1. AgBaF4 [C2/c, monoclinic]: DFT (r2SCAN) formation energy -2.72 eV atom⁻¹
2. AuLaSb [P63/mmc, hexagonal]: r²SCAN+rVV10 formation energy -1.11 eV atom⁻¹
3. BeN4ReSr2 [P21/m, monoclinic]: DFT (r2SCAN) formation energy -0.95 eV atom⁻¹
4. HfNNb [P4/nmm, tetragonal]: DFT (r2SCAN) formation energy -1.23 eV atom⁻¹
5. Ca3LaZn4 [P4/mmm]: DFT (r2SCAN) formation energy -0.26 eV atom⁻¹
6. BrCsO6Sb4 [P6/mmm, hexagonal]: r²SCAN+rVV10 formation energy -1.50 eV atom⁻¹
7. Al5Cu3La2 [Ibam, orthorhombic]: DFT (r2SCAN) formation energy -0.46 eV atom⁻¹
8. K2NpSnBr8 [P2/m]: r²SCAN+U formation energy -1.53 eV atom⁻¹
9. Ba4GdMn3O12 [R-3m, rhombohedral]: r²SCAN+U formation energy -2.69 eV atom⁻¹
10. C20H12N2O2 [P-1, triclinic]: r²SCAN+rVV10 formation energy -0.11 eV atom⁻¹
11. La4SbTeSe2 [Imma]: r²SCAN+rVV10 formation energy -1.98 eV atom⁻¹
12. C20H20Br2CuN4O4 [P-1]: r²SCAN+rVV10 formation energy -0.23 eV atom⁻¹
13. Au2SSr6 [Pnnm, orthorhombic]: DFT (r2SCAN) formation energy -0.88 eV atom⁻¹
14. Al2HfMn [Cmcm, orthorhombic]: DFT (r2SCAN) formation energy -0.36 eV atom⁻¹
15. Fr2KYbCl6 [Fm-3m]: r²SCAN+rVV10 formation energy -2.42 eV atom⁻¹
16. C10H9N3O2 [P-1, triclinic]: r²SCAN+rVV10 formation energy 0.00 eV atom⁻¹
17. CuPdGaO4 [Imma]: DFT (r2SCAN) formation energy -1.11 eV atom⁻¹
18. beta-ReCl4 [P2/c]: r²SCAN+rVV10 formation energy -0.90 eV atom⁻¹
19. Sr6CuBi2 [P-62m]: r²SCAN+rVV10 formation energy -0.57 eV atom⁻¹
20. BaGeIn2Pt [I4mm, tetragonal]: DFT (r2SCAN) formation energy -0.73 eV atom⁻¹
21. AuCuLaPd [R3m, rhombohedral]: DFT (r2SCAN) formation energy -0.61 eV atom⁻¹
22. RbBiAuCl6 [C2]: r²SCAN+rVV10 formation energy -1.16 eV atom⁻¹
23. AsLa4S2Se [P2/m, monoclinic]: r²SCAN+rVV10 formation energy -2.28 eV atom⁻¹
24. CaMnO8Se2 [R-3, rhombohedral]: r²SCAN+U formation energy -1.51 eV atom⁻¹